Calculated properties

[ωB97M-V/C-PCM//B3LYP-D4] the aqueous cleavage of the Si-C bond of SiF3-C(SiH3)3 (a cluster model of SiC or SiCO) by HF, 3 further explicit waters, etchant at 1 mol/L, associative path (remark: this method missed its lab check): ΔG(separated reactants → reactant complex) at 25 °C = 38.5 kJ/mol, free energy of TS1 (Si–F formation with H transfer) relative to the isolated reactants at 25 °C = 43.1 kJ/mol, Gibbs free energy of the intermediate (adduct) relative to the separated reactants at 25 °C = 25.7 kJ/mol, Gibbs free energy change ΔG on going from the separated reactants to the second TS (Si–C scission and hydrogen transfer) at 25 °C = 143.7 kJ/mol, G(product complex) − G(separated reactants) at 25 °C = -43.9 kJ/mol